Simulation summary

Formula	Symmetry	Case	Theory	Remark	E_form [eV]
monoclinic HfPbK₂Se₄	#10	neutral selenium self-interstitial, 32-atom cell, from the pure elements	hybrid DFT (HSE06)	doubtful: it includes the strain energy of another functional's geometry	0.77